amorphous HfO2 with 6.7 OH per nm², (cyclopentadienyl)trimethoxohafnium adsorbed, 1.19 nm² cell by rev-vdW-DF2//r²SCAN+rVV10 (remark: not checked against measurements; one patch of a glass that a learned potential made) → molecular adsorption energy (negative if bound) -2.28 eV
OH-terminated amorphous SiO<sub>2</sub> (4.1 OH nm⁻²), Mo(CO)6 adsorbed on a full inhibitor layer of benzotriazole (bound by benzotriazole + OH* → C6H4N3* + H2O; 2.1 per nm²), less one molecule per cell,, 1.45 nm² surface unit cell by optB88-vdW//r²SCAN+rVV10 (remark: not checked against measurements; one patch of a glass that a learned potential made; the reference layer relaxed to a lower form; the slab has a lower form) → molecular adsorption energy (negative if bound) -0.77 eV
OH-terminated amorphous Ta<sub>2</sub>O<sub>5</sub> (4.7 OH nm⁻²), tricarbonyl(trimethylenemethane)ruthenium adsorbed on a full inhibitor layer of acetylacetone (enol) (bound by Hacac + OH* → C5H7O2* + H2O; 3.1 per nm²), 1.27 nm² surface unit cell by HSE06-D3(BJ)//r²SCAN+rVV10 (remark: not checked against measurements; one patch of a glass that a learned potential made; the slab has a lower form) → molecular adsorption energy (negative if bound) -0.74 eV
clean Ru(0001), tricarbonyl(trimethylenemethane)ruthenium adsorbed on a full inhibitor layer of iodoethane (bound by EtI → C2H4* + I* + ½ H2; 2.5 per nm²), less one molecule per cell,, 1.57 nm² surface unit cell by rev-vdW-DF2//r²SCAN+rVV10 (remark: not checked against measurements; the inhibitors move aside, over an unknown barrier) → molecular adsorption energy (negative if bound) -2.89 eV
a-Si<sub>3</sub>N<sub>4</sub> with an areal density of 4.3 per nm² for NH<sub>2</sub> and 4.3 per nm² for NH, MoO2Cl2 adsorbed on a full inhibitor layer of acetic acid (bound by AcOH + NH2* → C2H3O2* + NH3; 4.3 per nm²), 1.16 nm² surface unit cell by optB88-vdW//r²SCAN+rVV10 (remark: not checked against measurements; one patch of a glass that a learned potential made; the slab has a lower form) → molecular adsorption energy (negative if bound) -1.04 eV
Cu<sub>2</sub>O(100) with 5.6×10¹⁴ cm⁻² bridging OH (copper native oxide model), dicarbonyl(cyclopentadienyl)cobalt adsorbed, 1.43 nm² surface unit cell by r²SCAN+rVV10 (remark: not checked against measurements) → molecular adsorption energy (negative if bound) -0.80 eV
bare TiN(100) slab, MoOCl4 adsorbed on a full inhibitor layer of aniline (bound by aniline → C6H6N* + ½ H2; 4.5 per nm²), less one molecule per cell,, 1.78 nm² surface unit cell by optB88-vdW//r²SCAN+rVV10 (remark: not checked against measurements) → molecular adsorption energy (negative if bound) -3.89 eV
clean Cu(111), acetylacetone (enol) adsorbed, 0.88 nm² surface unit cell by optB88-vdW//r²SCAN+rVV10 (remark: not checked against measurements) → molecular adsorption energy (negative if bound) -0.69 eV
Si0.5Ge0.5(100)-(2×1), with one H on each dimer atom, (dimethylamino)trimethylsilane adsorbed, 1.22 nm² cell by HSE06-D3(BJ)//r²SCAN+rVV10 (remark: not checked against measurements; one random arrangement of the alloy) → molecular adsorption energy (negative if bound) -0.59 eV
bare Pt(111), HfCl4 adsorbed on a full inhibitor layer of acetic acid (bound by AcOH → C2H3O2* + ½ H2; 7.2 per nm²), 1.67 nm² cell by r²SCAN+rVV10 (remark: not checked against measurements) → molecular adsorption energy (negative if bound) -0.36 eV
hydroxylated monoclinic ZrO2(-111), with 4.5 bridging OH per nm², tricarbonyl(1,3-cyclohexadiene)ruthenium adsorbed, 1.33 nm² cell by HSE06-D3(BJ)//r²SCAN+rVV10 (remark: not checked against measurements) → molecular adsorption energy (negative if bound) -1.00 eV
clean Mo(110), tetrakis(ethylmethylamido)hafnium adsorbed, 1.12 nm² surface unit cell by RPBE//r²SCAN+rVV10 (remark: not checked against measurements; crowded by its periodic images) → molecular adsorption energy (negative if bound) 0.36 eV
OH-terminated amorphous Al<sub>2</sub>O<sub>3</sub> (7.2 OH nm⁻²), H2 adsorbed on a full inhibitor layer of ethanethiol (bound by EtSH + OH* → C2H5S* + H2O; 4.5 per nm²), 1.11 nm² surface unit cell by rev-vdW-DF2//r²SCAN+rVV10 (remark: r2SCAN+rVV10 missed its lab check on layers' densities and losses; one patch of a glass that a learned potential made; the slab has a lower form) → molecular adsorption energy (negative if bound) -0.05 eV
clean W(110), HfCl4 adsorbed on a full inhibitor layer of 1,3-dimethylimidazol-2-ylidene (bound by IMe → C5H7N2* + ½ H2; 3.4 per nm²), less one molecule per cell,, 1.48 nm² surface unit cell by rev-vdW-DF2//r²SCAN+rVV10 (remark: not checked against measurements; a better pose may have been missed) → molecular adsorption energy (negative if bound) -0.58 eV
model ruthenium native oxide, disordered RuO<sub>2</sub> on Ru(0001), OH density 3.8 per nm², tricarbonyl(trimethylenemethane)ruthenium adsorbed on a full inhibitor layer of bis(dimethylamino)dimethylsilane (bound by SiMe2(NMe2)2 + H* → SiC4H12N* + C2H7N; 1.9 per nm²), less one molecule per cell,, 1.57 nm² surface unit cell by rev-vdW-DF2//r²SCAN+rVV10 (remark: not checked against measurements; its electronic state is in doubt; one patch of a glass that a learned potential made) → molecular adsorption energy (negative if bound) -0.68 eV
Si(100) (2×1) reconstructed surface with every dimer atom capped by one Cl, methylsilane adsorbed, 1.18 nm² surface unit cell by rev-vdW-DF2//r²SCAN+rVV10 (remark: not checked against measurements) → molecular adsorption energy (negative if bound) -0.18 eV